With B3LYP-D4/C-PCM, we obtain for TS1 of aqueous Si-Ge oxidation by H2O2 in the SiGe cluster model Si(OH)F2-GeH3 (3 further explicit waters, etchant at 1 mol/L, multistep oxidation; at this point: Si-O forms and H transfer) a Si-Ge distance (bond to the leaving group) of 2.399 Å, a magnitude of the imaginary frequency of 389 cm-1, a Si-O distance (forming bond) of 1.920 Å and an angle between the forming bond and the bond to the leaving group of 86 degrees. Calculations on TS2 for the aqueous H2O2 oxidation of the Si-Ge bond in the SiF3-Ge(SiH3)3 cluster model of SiGe (3 further explicit waters, etchant at 1 mol/L, multistep oxidation; at this point: Ge-O forms, Si-Ge breaks, O-O breaks and H transfer) with B3LYP-D4/C-PCM yield a Si-Ge distance (bond to the leaving group) of 2.507 Å and a magnitude of the imaginary frequency of 319 cm-1. With B3LYP-D4/C-PCM, we obtain for the first transition state in the aqueous oxidation of the Si-Ge bond of Si(OH)3-Ge(GeH3)3 (a cluster model of SiGe) by peracetic acid (3 further explicit waters, etchant at 1 mol/L, multistep oxidation; at this point: Si-O forms and H transfer) a Si-Ge distance (bond to the leaving group) of 2.408 Å, a magnitude of the imaginary frequency of 256 cm-1, a Si-O distance (forming bond) of 2.095 Å and an angle between the forming bond and the bond to the leaving group of 82 degrees.